| crystal | space group | system | method | mean atomic volume [A^3/atom] |
|---|---|---|---|---|
| ZrHf$_2$S$_2$Se$_4$ | C2/m, No. 12 | ε$_{biax}$ = -2% in the (001) plane | HSE06+D3(BJ) | 22.4 |